First-principles data

LC-ωPBE-D3(BJ)/SMD//B3LYP-D4 run on Si–N bond cleavage by F⁻ in the silicon nitride cluster model Si(OH)3-NH2 in aqueous solution, 4 additional explicit H₂O, etchant at 1 mol L⁻¹, associative reaction path (remark: this method missed its lab check) finished: ΔGRC relative to isolated reactants (T = 25 °C) = 13.1 kJ mol⁻¹, ΔG‡(TS1) vs. separated reactants (Si–F formation, 25 °C) = 47.4 kJ mol⁻¹, Gibbs free energy of the first intermediate (adduct) relative to the separated reactants at 25 °C = 31.9 kJ mol⁻¹, relative Gibbs energy of TS2 (hydrogen transfer, 25 °C, separated reactants as zero) = 43.9 kJ mol⁻¹, ΔG(separated reactants → adduct Int2) at 25 °C = 20.3 kJ mol⁻¹, free energy of the H-transfer transition state TS3 relative to the isolated reactants at 25 °C = 21.4 kJ mol⁻¹
ωB97M-V/C-PCM//B3LYP-D4 run on water attack facilitated by NH3(aq) on the SiN_x model cluster Si(OH)3-NH2 with rupture of the Si–N bond, 3 additional explicit H₂O, etchant at 1 mol L⁻¹, associative reaction path (remark: this method missed its lab check) finished: ΔGRC relative to isolated reactants (T = 25 °C) = 32.2 kJ mol⁻¹, ΔG‡(TS1) vs. separated reactants (Si–O formation + H transfer, 25 °C) = 53.7 kJ mol⁻¹, Gibbs free energy of the first intermediate (adduct) relative to the separated reactants at 25 °C = 29.0 kJ mol⁻¹, ΔG(separated reactants → adduct Int2) at 25 °C = 0.9 kJ mol⁻¹, ΔG(TS3, Si–N cleavage) vs. separated reactants at 25 °C = 8.9 kJ mol⁻¹, G(product complex) − G(separated reactants) at 25 °C = -38.5 kJ mol⁻¹
r²SCAN-D4/SMD//B3LYP-D4 run on Si–Si bond cleavage in the SiGe cluster model SiH2(OH)-Si(SiH3)(GeH3)2 by F⁻ in aqueous solution, 3 additional explicit H₂O, etchant at 1 mol L⁻¹, associative reaction path (remark: this method missed its lab check) finished: ΔGRC relative to isolated reactants (T = 25 °C) = 17.0 kJ mol⁻¹, ΔG‡(TS1) vs. separated reactants (Si–F formation, 25 °C) = 41.0 kJ mol⁻¹, Gibbs free energy of the first intermediate (adduct) relative to the separated reactants at 25 °C = 31.7 kJ mol⁻¹, ΔG_TS2 (Si-Si breaking, T = 25 °C, relative to the free reactants) = 48.5 kJ mol⁻¹, G(INT2) − G(separated reactants) at 25 °C (bond broken, new group on the center) = 17.2 kJ mol⁻¹, free energy of the H-transfer transition state TS3 relative to the isolated reactants at 25 °C = 12.0 kJ mol⁻¹
ωB97M-V/SMD//B3LYP-D4 run on HF2⁻ attack on a SiH2F-GeH3 cluster representing SiGe with Si–Ge bond rupture in aqueous medium, 3 additional explicit H₂O, etchant at 1 mol L⁻¹, associative reaction path (remark: this method missed its lab check) finished: ΔGRC relative to isolated reactants (T = 25 °C) = 23.4 kJ mol⁻¹, Gibbs free energy of the first intermediate (adduct) relative to the separated reactants at 25 °C = 8.6 kJ mol⁻¹, G(TS2) − G(separated reactants) for the Si–Ge bond-breaking step at 25 °C = 45.1 kJ mol⁻¹, G(INT2) − G(separated reactants) at 25 °C (bond broken, new group on the center) = 36.2 kJ mol⁻¹, TS3 free energy relative to the reactants at infinite separation (Si-F bond-forming step with H transfer, T = 25 °C) = 38.5 kJ mol⁻¹, G(Int3) − G(separated reactants) at 25 °C (Int3: bond cleaved, new group on the centre) = 19.9 kJ mol⁻¹
ωB97M-V/SMD//B3LYP-D4 run on combined attack of H3PO4(aq) and H3O⁺(aq) that cleaves the Si–N bond in silicon nitride modeled as the cluster Si(NHSiH3)2F-NHSiH3, 3 additional explicit water molecules, 1 M preassociated etchant, associative pathway (remark: this method missed its lab check) finished: ΔGRC relative to isolated reactants (T = 25 °C) = 11.3 kJ mol⁻¹, ΔG‡(TS1) vs. separated reactants (Si–O formation, 25 °C) = 20.7 kJ mol⁻¹, relative Gibbs energy of the intermediate adduct (25 °C, separated reactants taken as zero) = -9.8 kJ mol⁻¹, G(TS2) − G(separated reactants) for the Si–N bond-breaking step at 25 °C = 3.4 kJ mol⁻¹, G(product complex) − G(separated reactants) at 25 °C = -38.6 kJ mol⁻¹
PBE0-D3(BJ)/SMD//B3LYP-D4 run on the aqueous cleavage of the Si-O bond of Si(OH)2F-OSiH3 (a cluster model of SiO2) by HO2⁻ (keeping its O-O bond), 3 further explicit waters, etchant at 1 mol/L, associative path (remark: this method missed its lab check) finished: ΔGRC relative to isolated reactants (T = 25 °C) = -30.8 kJ mol⁻¹, ΔG‡(TS1) vs. separated reactants (Si–O formation, 25 °C) = 10.4 kJ mol⁻¹, relative Gibbs energy of the intermediate adduct (25 °C, separated reactants taken as zero) = -17.2 kJ mol⁻¹, G(TS2) − G(separated reactants) for the Si–O bond-breaking step at 25 °C = 36.9 kJ mol⁻¹, G(product complex) − G(separated reactants) at 25 °C = -4.1 kJ mol⁻¹
DLPNO-CCSD(T)/CBS//B3LYP-D4 plus ωB97M-V/SMD solvation run on Si–N bond cleavage by F⁻ in the silicon nitride cluster model Si(NHSiH3)3-NH2 in aqueous solution, 3 additional explicit H₂O, etchant at 1 mol L⁻¹, associative reaction path (remark: this method missed its lab check) finished: ΔGRC relative to isolated reactants (T = 25 °C) = 30.0 kJ mol⁻¹, ΔG‡(TS1) vs. separated reactants (Si–F formation, 25 °C) = 58.7 kJ mol⁻¹, Gibbs free energy of the first intermediate (adduct) relative to the separated reactants at 25 °C = 44.7 kJ mol⁻¹, ΔG(separated reactants → adduct Int2) at 25 °C = 37.7 kJ mol⁻¹, ΔG(TS3, Si–N cleavage) vs. separated reactants at 25 °C = 64.8 kJ mol⁻¹, G(product complex) − G(separated reactants) at 25 °C = -13.9 kJ mol⁻¹
ωB97M-V/SMD//B3LYP-D4 run on cleavage of the Si–Si bond in the Si cluster model Si(OH)3-SiH3 by aqueous F⁻, no further explicit waters, etchant at 1 mol/L, associative path (remark: this method missed its lab check; with so few waters the separated reactants lie too high, so the etchant seems too reactive) finished: ΔGRC relative to isolated reactants (T = 25 °C) = -40.9 kJ mol⁻¹, ΔG‡(TS1) vs. separated reactants (Si–F formation, 25 °C) = -23.4 kJ mol⁻¹, Gibbs free energy of the first intermediate (adduct) relative to the separated reactants at 25 °C = -51.0 kJ mol⁻¹, ΔG_TS2 (Si-Si breaking, T = 25 °C, relative to the free reactants) = -42.2 kJ mol⁻¹, G(INT2) − G(separated reactants) at 25 °C (bond broken, new group on the center) = -54.7 kJ mol⁻¹, free energy of the H-transfer transition state TS3 relative to the isolated reactants at 25 °C = -53.4 kJ mol⁻¹
ωB97M-V/SMD//B3LYP-D4 run on the aqueous cleavage of the Si-O bond of Si(OSi(OH)3)F2-OSi(OH)3 (a cluster model of SiO2) by water, 3 further explicit waters, in pure water, associative path (remark: this method missed its lab check) finished: ΔGRC relative to isolated reactants (T = 25 °C) = 0.2 kJ mol⁻¹, ΔG‡(TS1) vs. separated reactants (Si–O formation, 25 °C) = 19.4 kJ mol⁻¹, Gibbs free energy of the first intermediate (adduct) relative to the separated reactants at 25 °C = 17.9 kJ mol⁻¹, ΔG(separated reactants → adduct Int2) at 25 °C = 30.4 kJ mol⁻¹, free energy of the third transition state (Si-O bond breaking with hydrogen transfer) with respect to the isolated reactants at 25 °C = 38.6 kJ mol⁻¹, G(product complex) − G(separated reactants) at 25 °C = 11.5 kJ mol⁻¹
r²SCAN-D4/SMD//B3LYP-D4 run on aqueous oxidation of the Si-C bond of SiF3-CH3 (a cluster model of a low-k organosilicate) by peracetic acid, 3 extra explicit H2O, [etchant] = 1 M, multistep oxidation pathway (remark: this method missed its lab check) finished: ΔGRC relative to isolated reactants (T = 25 °C) = 23.8 kJ mol⁻¹, Gibbs energy of the first transition state relative to the separated reactants (2 Si-O bonds form and H transfer, 25 °C) = 75.0 kJ/mol, relative Gibbs energy of the intermediate adduct (25 °C, separated reactants taken as zero) = 44.9 kJ mol⁻¹, Gibbs energy of the second transition state relative to the separated reactants (C-O forms, Si-C breaks and O-O breaks, 25 °C) = 76.5 kJ/mol, G(product complex) − G(separated reactants) at 25 °C = -306.9 kJ mol⁻¹
r²SCAN-D4/SMD//B3LYP-D4 run on aqueous cleavage of the Si-O bond of Si(OH)2-O in the ring Si(OH)2O(SiH2O)2 (a cluster model of strained SiO2) by F⁻, 3 additional explicit H₂O, etchant at 1 mol L⁻¹, associative reaction path (remark: this method missed its lab check) finished: ΔGRC relative to isolated reactants (T = 25 °C) = 5.0 kJ mol⁻¹, ΔG‡(TS1) vs. separated reactants (Si–F formation, 25 °C) = 30.8 kJ mol⁻¹, relative Gibbs energy of the intermediate adduct (25 °C, separated reactants taken as zero) = 15.6 kJ mol⁻¹, G(TS2) − G(separated reactants) for the Si–O bond-breaking step at 25 °C = 35.5 kJ mol⁻¹, G(product complex) − G(separated reactants) at 25 °C = 1.6 kJ mol⁻¹
ωB97M-V/C-PCM//B3LYP-D4 run on Si–O bond cleavage in the silicon oxynitride cluster model Si(NH2)(OH)2-OSiH3 by HF2⁻ in aqueous solution, 3 additional explicit H₂O, etchant at 1 mol L⁻¹, associative reaction path (remark: this method missed its lab check) finished: ΔGRC relative to isolated reactants (T = 25 °C) = 18.1 kJ mol⁻¹, ΔG‡(TS1) vs. separated reactants (Si–F formation, 25 °C) = 48.3 kJ mol⁻¹, Gibbs free energy of the first intermediate (adduct) relative to the separated reactants at 25 °C = -20.8 kJ mol⁻¹, relative free energy of TS2 at 25 °C (Si-F bond formation, separated reactants taken as zero) = 33.4 kJ mol⁻¹, ΔG(separated reactants → adduct Int2) at 25 °C = -17.7 kJ mol⁻¹, ΔG(TS3, Si–O cleavage) vs. separated reactants at 25 °C = 34.7 kJ mol⁻¹